* iridium palladium germanide (IrPdGe) (space group P4/nmm, No. 129), (100) face, film 7.8 angstroms in thickness: r2SCAN calculated band gap 0.00 eV
* LiNbO3-type GaFeO3 (space group R3c): PET-OMat-S (machine-learned potential) (remark: not the ground state) volume 10.4 Å³ per atom
* Hf2Zr4C3N3 (space group C2/m, No. 12), (100) face, film 9.8 angstroms in thickness: PBE surface energy 3.11 J/m²
* LiSbSe2 (space group R-3m), neutral Se vacancy, 28-atom cell: PBE0@PBE calculated widest gap near the Fermi level 1.584 eV, calculated gap between filled and empty levels 1.584 eV
* scandium indium oxide (Sc3InO6) (space group Pc, No. 7): PBE energy of formation -2.99 eV per atom
* Sn2SSe3 (space group P2/m), Cl substituting for S, 1 in 4: LDA (remark: doubtful: it includes the strain energy of another functional's geometry) substitution energy -0.84 eV
* stishovite (silica) (space group P42/mnm, No. 136), F_i^{0}, Si-rich chemical potentials, 24 atoms per supercell, biaxial ε_∥ = +1.2% in (001): SevenNet-0+D3(BJ) (machine-learned potential) defect formation energy 3.28 eV
* Ba2SnPbO6 (space group I4/m), (100) surface, 11.8 Å film: PBE0@PBE electron affinity 5.46 eV